DFT results

crystal, symmetry, theory, result, lab value
La2Cd2PdO7, "C2, no. 5", DFT-r2SCAN, density 7.40 g/cm³; energy above competing phases 101 meV/atom; cohesive energy 4.87 eV/atom, -
Ti2AgC, "P-3m1, no. 164", DFT-PBEsol, density 6.48 g/cm³; energy above competing phases 22 meV/atom; states at Fermi level 0.46 per eV per atom, -
Ti3Mo3Hg, P4/nmm, DFT-r2SCAN, density 9.06 g/cm³; cohesive energy 4.56 eV/atom; states at Fermi level 1.097 per eV per atom, -
Ru11HIO47, P1, optB86b-vdW, density 3.57 g/cm³; energy above competing phases 31 meV/atom, -
Lu2Mg3O6, C2/m, DFT-r2SCAN, density 6.65 g/cm³; energy above competing phases 139 meV/atom; cohesive energy 6.04 eV/atom, -
SrMnSiO5, "P-1, no. 2", DFT-r2SCAN, density 4.59 g/cm³; cohesive energy 5.75 eV/atom, -
Gd4SiO4(AsO4)3, P-4m2, DFT-r2SCAN, density 5.86 g/cm³; energy above competing phases 50 meV/atom; cohesive energy 5.78 eV/atom, -
BiPtSe, "P2_13, no. 198", DFT-r2SCAN, density 11.66 g/cm³; energy above competing phases -22 meV/atom; cohesive energy 3.89 eV/atom; states at Fermi level 0.47 per eV per atom, -
Fe4Co5Ge2, "P-4m2, no. 115", DFT-r2SCAN, density 8.25 g/cm³; energy above competing phases 46 meV/atom; cohesive energy 4.70 eV/atom; states at Fermi level 0.20 per eV per atom, -
ordered Ba1.5Sr0.5InTaO6, "Pn-3m, no. 224", DFT-r2SCAN, density 7.53 g/cm³; energy above competing phases 11 meV/atom; cohesive energy 6.10 eV/atom, -
Gd8Si4O19, P1, DFT-r2SCAN, density 6.74 g/cm³; energy above competing phases 32 meV/atom; cohesive energy 6.87 eV/atom, -
SrBi12Sc10ZrO36, "P1, no. 1", r²SCANh, density 7.37 g/cm³; energy above competing phases 43 meV/atom, -
Rh8Zn6Te, "P4/mmm, no. 123", DFT-r2SCAN, density 10.42 g/cm³; energy above competing phases 22 meV/atom; cohesive energy 4.02 eV/atom; states at Fermi level 0.44 per eV per atom, -
NiRu3, "P6_3/mmc, no. 194", DFT-r2SCAN, density 11.75 g/cm³; energy above competing phases 119 meV/atom; cohesive energy 5.75 eV/atom; states at Fermi level 1.08 per eV per atom, -
gallium(II) telluride (GaTe), "R3m, no. 160", r²SCAN+rVV10, density 5.40 g/cm³; energy above competing phases -83 meV/atom; cohesive energy 3.18 eV/atom, "GaTe (monoclinic, C2/m): density 5.44 g/cm³"
RaSr2(O2)3, P-1, DFT-r2SCAN, density 5.90 g/cm³; energy above competing phases 19 meV/atom; cohesive energy 4.49 eV/atom, -